Calculated properties

r2SCAN+rVV10 shifted to the HSE06 gap run on ZrHf2Se6 [C2/m, monoclinic] finished: calculated absorption edge offset above Eg = 0.98 eV, E_onset (direct absorption, α = 10/μm) = 2.12 eV, direct contribution to the absorption coefficient at 589 nm = 9.0 per μm, maximum theoretical PV efficiency for a 0.5-micrometer-thick absorber (direct absorption only) = 13.8 %
r2SCAN+rVV10 shifted to the HSE06 gap run on Ca3Sr2As4 [P2_1/c, monoclinic] finished: calculated absorption edge offset above Eg = 0.23 eV, E_onset (direct absorption, α = 10/μm) = 2.55 eV, direct contribution to the absorption coefficient at 589 nm = 4.1 per μm, maximum theoretical PV efficiency for a 0.5-micrometer-thick absorber (direct absorption only) = 25.8 %